Computed values

LDA predicts that Ni3GaTe2 (P63/mmc) (remark: doubtful: it includes the strain energy of another functional's geometry) has a ΔHf of -0.3 eV/atom.
optB88-vdW gives Cu3Au3Ag2In6Sn2 (Fmm2) (remark: doubtful: it includes the strain energy of another functional's geometry) a ΔHf of 0.0 eV/atom.